Calculated properties

With GGA-PBEsol, we obtain for a (11-20) slab of AuBa2P (R-3m) (4.6 Å film) a conduction band minimum below the vacuum level of 2.1 eV. Calculations on a neutral vacant nickel site in Ni2Rh5 (I4/mmm) (35-atom cell, Rh-rich) with r2SCAN+rVV10 (remark: doubtful: it includes the strain energy of another functional's geometry) yield a formation enthalpy of 1.9 eV.